Computed values

When HfVPt2Se8 [P2/m] (spins ferromagnetic) is calculated with r2SCAN+D3(BJ)-ATM, the average volume per atom is 22.5 Å³/atom.